Calculations on the (001) Y₃Sc₂ surface in No. 15 (4.1 Å thick film) with r2SCAN yield a work function Φ of 3.07 eV. With r2SCAN+SOC, we obtain for the (001) TaPd₃ surface in No. 59 (4.8 Å thick film) (remark: doubtful) a N(E) within ~0.2 eV of EF of 0.606 states/eV per atom. With PBEsol, we obtain for TiAl₂ in No. 59 an enthalpy of formation of -0.20 eV/atom. Calculations on the (110) surface of VMnRuZn in F-43m (6.2 Å film) with r2SCAN (remark: doubtful) yield a surface energy per unit area of 1.95 J/m².